Simulation summary

Formula  Space group  Functional  Remark  Lowest optical phonon at the zone centre (negative if imaginary) [cm⁻¹]
MnSiSb2  P3m1  PET-OMat-S (machine-learned potential)  -  21.01
ordered WGe0.5Si1.5  Amm2  PET-MAD-S 1.6 (machine-learned potential)  -  154.0
PdNiGe2  Pmn21  MACE-MPA-0 (machine-learned potential)  -  78.08
TiNbSi4  Pmma  PET-MAD-S 1.6 (machine-learned potential)  -  77.05
FeCo3  C2/c  MACE-MPA-0 (machine-learned potential)  -  98.57
HfNiGeSi  P21/m  PET-OMat-S (machine-learned potential)  -  70.64
Li4SSe  R-3m  PBE+D4  -  112.8
Y2ScInN4  P4mm  PBEsol  -  51.40
ordered Sc0.5In0.5N  P4/mmm  PBEsol  -  150.6
ordered Hf0.8Zr0.2Se2  C2/m  PET-OMAD-S+D3(BJ) (machine-learned potential)  -  38.39
ZrSiC2  R3m  PET-OMAD-S (machine-learned potential)  -  141.6
GaAlAsSb  R3m  PET-OMat-S (machine-learned potential)  -  55.50
ordered In0.5Ga0.5S  R3m  LDA  -  56.73
IrCuAl2  P63mc  PET-OMat-S (machine-learned potential)  -  58.04
ordered TiSi0.5Ge0.5  C2/m  LDA  -  79.56
CoAl2  P-3m1  MEAM (force field)  doubtful: it relaxed to a cell whose proportions differ from the given one's by over 8%  232.4